{"formula": "SrCaGe(110)", "sg": "F-43m, no. 216", "case": "5.2 Å thick", "xc": "PBEsol+D3(BJ)", "CBM depth below vacuum [eV]": 1.45}
{"formula": "Ga4BNP4", "sg": "Cm", "case": "(010) surface, 5.4 Å film", "xc": "HSE03", "CBM depth below vacuum [eV]": 4.82}
{"formula": "KAg₂PSe₄(100)", "sg": "I-42m, no. 121", "case": "6.8 Å thick", "xc": "MS0", "CBM depth below vacuum [eV]": 3.16}
{"formula": "In4AlPAs4", "sg": "I-4m2", "case": "(100) surface, 6.3 Å film", "xc": "PBEsol", "CBM depth below vacuum [eV]": 4.72}
{"formula": "dilithium metasilicate(110)", "sg": "Cmc2₁, no. 36", "case": "9.3 Å thick", "xc": "r²SCAN", "CBM depth below vacuum [eV]": 1.07}
{"formula": "α-vanadia(100)", "case": "5.3 Å thick", "xc": "HSEsol", "CBM depth below vacuum [eV]": 5.47, "measured": "V2O5 (Pmmn): electron affinity 6.46 eV"}
{"formula": "TeSe(100)", "sg": "P2₁2₁2₁, no. 19", "case": "9.5 Å thick", "xc": "HSE06", "CBM depth below vacuum [eV]": 4.55}
{"formula": "Ga₃NP₂(100)", "sg": "I-4m2, no. 119", "case": "3.6 Å thick", "xc": "PBEsol+D3(BJ)", "CBM depth below vacuum [eV]": 4.02}
{"formula": "Ba₂HfSe₄(100)", "sg": "I4/mmm, no. 139", "case": "5.1 Å thick", "xc": "HSE06", "CBM depth below vacuum [eV]": 2.77}
{"formula": "CuC4N2H4Cl2", "case": "Zn substituting for Cu in a sheet, 1 in 4", "xc": "r²SCAN+D3(BJ)-ATM", "CBM depth below vacuum [eV]": 4.70}
{"formula": "Cs₃VO₂S₂(100)", "sg": "Imm2, no. 44", "case": "13.0 Å thick", "xc": "HSE06", "CBM depth below vacuum [eV]": 1.54}
{"formula": "HfWSi₂C₄(11-20)", "sg": "P3m1, no. 156", "case": "8.0 Å thick", "xc": "r²SCAN+SOC", "CBM depth below vacuum [eV]": 3.89}
{"formula": "3R-tungsten(IV) sulfide", "case": "sheet, 1L nanosheet", "xc": "r²SCAN+rVV10", "CBM depth below vacuum [eV]": 3.98}
{"formula": "IrPS₃Se", "sg": "C2/m, no. 12", "case": "sheet, 1L nanosheet", "xc": "HISS+SOC", "CBM depth below vacuum [eV]": 3.66}
{"formula": "silver aluminium oxide(10-10)", "sg": "P6₃/mmc, no. 194", "case": "10.0 Å thick", "xc": "SG4", "CBM depth below vacuum [eV]": 3.89}
{"formula": "KLi₂As(010)", "sg": "Pmmn, no. 59", "case": "9.9 Å thick", "xc": "LDA", "CBM depth below vacuum [eV]": 2.26}
{"formula": "YAgSe₂(001)", "sg": "P2₁2₁2₁, no. 19", "case": "6.8 Å thick", "xc": "HSE06", "CBM depth below vacuum [eV]": 3.68}
{"formula": "Sr2ZnO3", "sg": "C2/c", "case": "(001) surface, 5.9 Å film", "xc": "optB88-vdW", "CBM depth below vacuum [eV]": 2.80}
{"formula": "ordered Cd₀.₄Zn₀.₆S₀.₆Se₀.₄(100)", "sg": "Imm2, no. 44", "case": "4.0 Å thick", "xc": "PBEsol", "CBM depth below vacuum [eV]": 3.59}
{"formula": "AgIn₂SbTe₂(110)", "sg": "Cmc2₁, no. 36", "case": "13.7 Å thick", "xc": "r²SCAN+D4", "CBM depth below vacuum [eV]": 3.98}
{"formula": "In₂ZrCl₆(001)", "sg": "C2/m, no. 12", "case": "11.5 Å thick", "xc": "HSE06", "CBM depth below vacuum [eV]": 3.79}
{"formula": "HfS", "sg": "I41md", "case": "(110) surface, 17.9 Å film", "xc": "r²SCAN+D3(BJ)", "CBM depth below vacuum [eV]": 2.76}
{"formula": "HfPt₄S₄Se₆", "sg": "Cm, no. 8", "case": "sheet, 2L", "xc": "EV93", "remark": "doubtful", "CBM depth below vacuum [eV]": 4.33}
{"formula": "NaMoF6", "sg": "Fm-3m", "case": "(001) surface, 8.3 Å film", "xc": "HSE06", "remark": "doubtful: this k-mesh is coarse for a metal", "CBM depth below vacuum [eV]": 5.25}